First-principles data

According to DD-r²SCANH, rhombohedral H6S2IBr in R3m has a calculated band gap of 6.37 eV.
According to r²SCAN+D3(BJ), AlGaSnI6 in R3 has a calculated band gap of 2.46 eV.
At the PBEsol level, monoclinic CuAl3 in C2/c shows a calculated band gap of 0.00 eV.
At the BEEF-vdW level, rhombohedral SnGe2C in R3m (under an applied pressure of 6 GPa) shows a calculated band gap of 0.00 eV.
At the HSE06 level, rhombohedral KLi2Bi in R-3m shows a calculated band gap of 0.65 eV.
According to r2SCAN, rhombohedral ordered Cd0.25Hg0.25Zn0.5S in R3m (under uniaxial strain of -4.5% in the [11-20] direction) has a calculated band gap of 0.89 eV.
According to HISS+SOC, monoclinic ordered AlSeCl0.5Br0.5 in Cm (fixed Al2Te2ClBr cell) has a calculated band gap of 4.19 eV.
At the HSEsol level, rhombohedral Ag2InSnSb2 in R3m (-2.25% uniaxial deformation along [0001], cell otherwise fixed) shows a calculated band gap of 0.00 eV.
According to HSE06, ZnO has a calculated band gap of 2.51 eV. When ZnO (P63mc) is measured, the band gap is 3.2 eV (bulk).
At the HSE06 level, orthorhombic TiTaP in Pmmn shows a calculated band gap of 0.00 eV.
According to HSE06, trigonal MgAs2O6 in P-31m (under uniaxial strain of -1.6% in the [11-20] direction) has a calculated band gap of 5.60 eV.
According to HSE06, L12 Fe3Ga (under biaxial strain of +2% in the (001) plane, other dimensions fixed) has a calculated band gap of 0.00 eV.